{"compound": "Sn3TiS4Se4", "space_group": "#6", "system": "neutral S(i) center, vs. pure elements, 24 atoms/cell", "method": "PET-MAD-S 1.6 (machine-learned potential)", "remark": "doubtful: it includes the strain energy of another functional's geometry", "energy of formation [eV]": 1.07}
{"compound": "TaZnAl2", "space_group": "P4/mmm", "system": "neutral Ta vacancy, 32-atom cell, from the pure elements", "method": "LDA", "remark": "doubtful: it includes the strain energy of another functional's geometry", "energy of formation [eV]": -0.05}
{"compound": "Ga3Nb4Ta", "space_group": "#15", "system": "neutral V(Nb) center, vs. pure elements, 32 atoms/cell", "method": "r²SCAN+SOC", "remark": "doubtful: it includes the strain energy of another functional's geometry", "energy of formation [eV]": 3.04}
{"compound": "Ga4PAsSb2", "space_group": "#25", "system": "neutral V(Sb) center, vs. pure elements, 32 atoms/cell", "method": "GGA-PBEsol", "energy of formation [eV]": 1.98}
{"compound": "manganese disulfide", "space_group": "#6", "system": "neutral S(i) center, 24-atom cell, Mn-rich growth conditions", "method": "OFR2", "remark": "doubtful: it includes the strain energy of another functional's geometry", "energy of formation [eV]": 2.64}
{"compound": "Na3Mg2BiO6", "space_group": "C2/m", "system": "neutral Mg vacancy, 36-atom cell, from the pure elements", "method": "HSE", "remark": "doubtful: it includes the strain energy of another functional's geometry", "energy of formation [eV]": 10.06}
{"compound": "Hg3CdSeTe3", "space_group": "#38", "system": "neutral V(Se) center, vs. pure elements, 32 atoms/cell", "method": "r²SCAN", "energy of formation [eV]": 2.18}
{"compound": "Al2CoTi2", "space_group": "#107", "system": "neutral V(Al) center (12-fold site), vs. pure elements, 25 atoms/cell", "method": "GGA-PBEsol", "energy of formation [eV]": 2.99}